{"compound": "InSb (F-43m) at a substitutional Ge doping level of 9.0×10²⁰ cm⁻³ (In-site dopant fraction x = 6.25%)", "system": "non-SOC calculation, ordered array of charge-neutral dopants, undoped r2SCAN+rVV10 cell parameters", "method": "r²SCAN", "remark": "the same calculation in HSE06 missed its lab check", "rise of the absorption edge (undoped host with as many electrons in rigid bands) [eV]": 1.156, "optical effective mass (undoped host with as many electrons in rigid bands) [m_e]": 0.205, "unscreened plasma energy (undoped host with as many electrons in rigid bands) [eV]": 2.46}
{"compound": "cubic ZnS (F-43m) with Br on 3.12% of the S sites (8.0×10²⁰ cm⁻³)", "system": "periodic array of neutral dopants, at the undoped r2SCAN lattice, no spin-orbit coupling", "method": "LAK on r2SCAN geometries", "remark": "the same calculation in HSE06 missed its lab check; the sampled k-points may miss some valleys", "rise of the absorption edge (undoped host with as many electrons in jellium) [eV]": 1.039, "optical effective mass (undoped host with as many electrons in jellium) [m_e]": 0.462, "unscreened plasma energy (undoped host with as many electrons in jellium) [eV]": 1.54}